* KBr4 (P-1, #2): r2SCAN+rVV10 volume per atom 33.4 Å³/atom
* Ti2Br3Cl3 (Pm, #6): r2SCAN+U+rVV10 volume per atom 26.9 Å³/atom
* Ba10YBi9O30 (P-1, #2): r2SCAN volume per atom 16.4 Å³/atom
* FeCuSb (C2/m): r2SCAN volume per atom 16.5 Å³/atom
* BaYSe2 (R-3m, #166): r2SCAN+rVV10 volume per atom 28.6 Å³/atom
* La6Mg2CO (Fm-3m, #225): r2SCAN volume per atom 28.4 Å³/atom
* CsBaZnF6 (Imma, #74): r2SCAN volume per atom 18.8 Å³/atom
* BaCuSbTe3 (P21/m, #11): r2SCAN+rVV10 volume per atom 32.3 Å³/atom